DFT results

Calculations on a Si dangling bond with three C back bonds near the interface of SiO2 on 4H-SiC{0001} polar faces (0.8 Å into the 4H-SiC from interface 1, the Si face, (0001), of 4H-SiC against SiO2, Fermi level at the VBM of 4H-SiC, against H2 molecules) with HSE (remark: one site in one model; not checked against measurements) yield an E_f from the H-passivated site, q = +1 of -0.37 eV, an E_f from the H-passivated site, q = 0 of 1.35 eV and an E_f from the H-passivated site, q = -1 of 4.40 eV.
Calculations on chd adsorbed on Mo/N-terminated β-Mo2N(001) (chd: 1,3-cyclohexadiene) with RPBE//rev-vdW-DF2 (remark: the same calculation in rev-vdW-DF2 missed its lab check) yield an energy of adsorption (negative = exothermic) of -1.05 eV and an energy of formation from CH4(g) and H2(g) of 6.21 eV.
With ωB97M-V/SMD//B3LYP-D4, we obtain for the aqueous cleavage of the Sn-O bond of Sn(OH)3-OGa(OH)2(H2O) (a cluster model of an oxide of In, Ga, Zn or Sn, such as IGZO or ITO) by HF with H3O⁺ (reactants plus 3 explicit H2O, preformed etchant complex conc. 1 M, incoming group attaches to the metal first) (remark: this method missed its lab check; the metal has fewer neighbors than in many solids, so may react far more easily than its film; the metal may hold too few waters; ωB97M-V's barriers on metals are below measured ones; forms with a further bridge, which can be much lower, were left out) a gas-phase electronic energy component of the Gibbs free energy of activation at 25 °C of 93.4 kJ/mol, a solvation part of ΔG_act (continuum model, T = 25 °C) of -34.9 kJ/mol, a zero-point energy contribution to the Gibbs free energy of activation at 25 °C of -2.7 kJ/mol, a thermal correction to ΔH‡ at 25 °C (ZPE not included) of -3.1 kJ/mol and an entropic barrier −TΔS‡ at 25 °C of 5.3 kJ/mol.
Calculations on benzotriazole adsorbed on Si0.5Ge0.5(100)-(2×1), with one H on each dimer atom (coverage 0.82 per nm², intact) with rev-vdW-DF2//r2SCAN+rVV10 (remark: not checked against measurements; one random arrangement of the alloy) yield an adsorption energy, defined as E(adsorbate/surface) − E(surface) − E(free adsorbate) of -0.41 eV.